DFT results

compound & symmetry & case & functional & remark & result \\
\hline
In3AlNP3 & Amm2 & - & r2SCAN & - & average volume per atom 21.4 A^3/atom \\
Na2Mn3Cl8 & R-3m & ferromagnetic alignment & PBEsol & - & maximum local spin moment 4.325 μ_B \\
EuSe2 & P4/nmm & - & MACE-MPA-0 (machine-learned potential) & - & average volume per atom 25.4 A^3/atom \\
BaBiCuTe2Se & Cmc2_1 & - & r2SCAN & - & density 6.667 g/cm^3; avg. NN distance r_NN 2.770 Å; cell parameter a 4.421 Å; unit-cell parameter b 14.42 Å; c-axis length 11.63 Å; ⟨d_NN⟩ (Bi site, 6-fold coordination) 3.066 Å \\
TaW3S5Se3 & Cm & (100) plane strained biaxially by +2% & r²SCAN+D3(BJ) & - & average volume per atom 19.9 A^3/atom \\
Sr2HfVO6 & P-1 & - & PBE+U & - & magnetic moment per atom 0.00 μB per atom \\
cubic NaTaO3 & Pm-3m & - & LDA & doubtful & average electron effective mass 0.39 m0 \\
HgMg4S5 & I-4 & uniaxial [110] strain of +3% & TASK & - & calculated bandgap energy 3.74 eV \\